First-principles data

DFT (PBEsol) predicts that a palladium-on-zinc substitution (Pd_{Zn}) in ilmenite-type ZnGeO3 (1 in every 8 substituted) has an energy of substitution of 3.6 eV.
r2SCAN meta-GGA gives tetragonal Sc2HfIr3(110) surface (#123) (6.6 Å thin film) a surface energy of 2.0 J/m².
MS2 gives ZrV5Ir2 (P-4m2) a density of states within about 0.4 eV of the Fermi energy of 0.770 states/eV per atom.
DFT-LDA gives orthorhombic Sc2ZnAl3 (#25) (remark: doubtful) a density of states within about 0.4 eV of the Fermi energy of 0.542 states/eV per atom.